DFT results

formula & case & theory & remark & binding energy E$_{b}$ of the carbon 1s level with respect to the vacuum level of the surface without adsorbates (calibrated to one measured line) [eV] \\
\hline
α-cristobalite SiO2(101) with 4.9 single silanols per nm² & C atom (in a molecule with no bond to the surface; bonded to 3 H and C) of intact adsorbed (1,5-cyclooctadiene)(ethylcyclopentadienyl)iridium, coverage 0.61 per nm² & PBEsol ΔSCF on r²SCAN+rVV10 geometries & its lab check passed, but had no case like this & 290.45 \\